compound  symmetry  system  experiment  method  result
LaNaSe₄  P4/nbm  temperature: 600, carriers: electrons, doping: 19  -  r2SCAN's bands with HSE06's correction to the gap (with spin-orbit coupling)  theoretical band gap with SOC 1.45 eV
ordered Ga₀.₈₇₅Al₀.₁₂₅P  F-43m  -  -  HSE06  theoretical band gap with SOC 2.24 eV; ρ 3.88 g/cm^3; E_hull (compound itself excluded from the hull) 3 meV per atom
MgCd7Te8  F-43m  -  -  HSEsol  theoretical band gap with SOC 1.37 eV; ρ 5.59 g/cm^3; E_hull (compound itself excluded from the hull) 1 meV per atom
CuAlTe₂ (copper aluminum ditelluride)  I-42d  temperature: 600, carriers: electrons, doping: 19  CuAlTe2 (I-42d): band gap = 2.06 eV (approximate)  r2SCAN's bands with HSE06's correction to the gap (with spin-orbit coupling)  theoretical band gap with SOC 2.09 eV